Computed values

Formula & Space group & Method & Result \\
\hline
CsSbBSe3 & C2/m & r2SCAN+rVV10 & D_calc 4.58 g/cm^3; E_compound − E_competing phases 110 meV per atom; E_coh per atom 3.56 eV atom⁻¹ \\
NaGdTe2 & R-3m & r2SCAN & D_calc 5.59 g/cm^3; E_compound − E_competing phases -102 meV per atom; E_coh per atom 3.97 eV atom⁻¹ \\
rhombohedral zirconium nickel boride (ZrNi12B6) & R-3m, no. 166 & PBE & D_calc 7.60 g/cm^3; E_compound − E_competing phases 57 meV per atom; E_coh per atom 5.63 eV atom⁻¹; density of states at the Fermi level 0.58 per eV per atom \\
monoclinic ordered BaAs0.5P2.5 & Cm, no. 8 & r2SCAN+rVV10 & D_calc 4.23 g/cm^3; E_compound − E_competing phases 42 meV per atom; E_coh per atom 3.95 eV atom⁻¹ \\
K3ReN3 & Cmcm & r2SCAN & D_calc 4.22 g/cm^3; E_coh per atom 3.88 eV atom⁻¹; density of states at the Fermi level 0.44 per eV per atom \\
monoclinic NiAuSnBi intermetallic & P21/m, no. 11 & r2SCAN & D_calc 11.52 g/cm^3; E_compound − E_competing phases 22 meV per atom; E_coh per atom 3.50 eV atom⁻¹; density of states at the Fermi level 0.46 per eV per atom \\
Cs2TaNF4 & P4mm & r2SCAN+rVV10 & D_calc 5.04 g/cm^3; E_compound − E_competing phases 89 meV per atom; E_coh per atom 5.09 eV atom⁻¹ \\
tetragonal Fe2Ga9 intermetallic & I4/mmm, no. 139 & r2SCAN & D_calc 6.65 g/cm^3; E_compound − E_competing phases 102 meV per atom; E_coh per atom 3.14 eV atom⁻¹; density of states at the Fermi level 0.33 per eV per atom \\
NaGaH4 & P6222 & r2SCAN & D_calc 1.78 g/cm^3; E_coh per atom 2.37 eV atom⁻¹ \\
BaBe2(BO3)2 & P-1 & r2SCAN & D_calc 3.68 g/cm^3; E_compound − E_competing phases 54 meV per atom; E_coh per atom 6.45 eV atom⁻¹ \\
rhombohedral cadmium selenite & R3c, no. 161 & r2SCAN & D_calc 5.73 g/cm^3; E_coh per atom 3.47 eV atom⁻¹ \\
Pb2CuNbO5 & Cmm2 & r2SCAN & D_calc 7.66 g/cm^3; E_compound − E_competing phases 96 meV per atom; E_coh per atom 5.06 eV atom⁻¹ \\
cubic potassium calcium antimonide (KCaSb) & F-43m, no. 216 & r2SCAN & D_calc 3.13 g/cm^3; E_compound − E_competing phases 313 meV per atom; E_coh per atom 2.51 eV atom⁻¹ \\
tetragonal ZnTeO4 & I-4, no. 82 & r2SCAN & D_calc 3.62 g/cm^3; E_coh per atom 3.56 eV atom⁻¹ \\
monoclinic cesium chromium sulfide (Cs2CrS3) & C2/m, no. 12 & r2SCAN & D_calc 3.38 g/cm^3; E_compound − E_competing phases -11 meV per atom; E_coh per atom 3.50 eV atom⁻¹ \\
tetragonal rubidium potassium magnesium chloride (Rb2KMgCl5) & P4/mmm, no. 123 & r2SCAN+rVV10 & D_calc 2.58 g/cm^3; E_compound − E_competing phases 22 meV per atom; E_coh per atom 3.50 eV atom⁻¹ \\